DFT results

α-CsPbI₃ (Pm3̄m) (at 4 GPa) was studied in DFT-PBEsol, where its wavenumber of the lowest-lying optical phonon at the Brillouin zone centre (negative if imaginary) equals -38.31 cm^-1.

Within MACE-MPA-0 (machine-learned potential), HfZr2TiO8 (I-42m) (-2% biaxial strain in the (110) plane) is found to have a wavenumber of the lowest-lying optical phonon at the Brillouin zone centre (negative if imaginary) of 59.63 cm^-1.

HfAlN (P31m) was studied in MACE-MPA-0 (machine-learned potential), where its wavenumber of the lowest-lying optical phonon at the Brillouin zone centre (negative if imaginary) equals 58.51 cm^-1.

Within PET-OMat-S (machine-learned potential), TaWMo2P4 (Pmm2) is found to have a wavenumber of the lowest-lying optical phonon at the Brillouin zone centre (negative if imaginary) of 72.94 cm^-1.

rhombohedral Bi (R-3m) (-1.5% biaxial strain in the (0001) plane, other dimensions held) was studied in vdW-DF, where its wavenumber of the lowest-lying optical phonon at the Brillouin zone centre (negative if imaginary) equals 93.09 cm^-1.

Within PBE+D3(BJ), CdZnAsBr (R3m) (on the lattice of CdZnAsI) is found to have a wavenumber of the lowest-lying optical phonon at the Brillouin zone centre (negative if imaginary) of -32.38 cm^-1.

Within PET-MAD-S 1.6 (machine-learned potential), SnPb₂S₃ (Immm) (+4.5% biaxial strain in the (001) plane) is found to have a wavenumber of the lowest-lying optical phonon at the Brillouin zone centre (negative if imaginary) of -136.2 cm^-1.

Within PET-MAD-S 1.6 (machine-learned potential), Ti₂TaCu₃ (P3m1) is found to have a wavenumber of the lowest-lying optical phonon at the Brillouin zone centre (negative if imaginary) of -28.91 cm^-1.

Within DFT-PBE, Sn₂GeSi (Pmm2) is found to have a wavenumber of the lowest-lying optical phonon at the Brillouin zone centre (negative if imaginary) of 58.09 cm^-1.

Zn₆S₂Se₃Te (P3m1) was studied in MACE-MPA-0 (machine-learned potential), where its wavenumber of the lowest-lying optical phonon at the Brillouin zone centre (negative if imaginary) equals 28.04 cm^-1.

AlSc4N5 (R-3m) was studied in DFT-PBE, where its wavenumber of the lowest-lying optical phonon at the Brillouin zone centre (negative if imaginary) equals 121.3 cm^-1.

wurtzite SiGe (P63mc) (-3.6% uniaxial strain along [0001], other dimensions held) was studied in DFT (r2SCAN), where its wavenumber of the lowest-lying optical phonon at the Brillouin zone centre (negative if imaginary) equals 65.56 cm^-1.